Simulation summary

RuRhCo2 [P3m1]
functional: vdW-DF-cx
D(E) averaged from about 0.2 eV below to about 0.2 eV above E_F: 1.072 states/eV per atom
⟨v_F⟩: 3.620 10⁵ m/s
spin polarization P close to the Fermi level: -4.75 %
maximum atom-resolved spin moment: 1.586 μB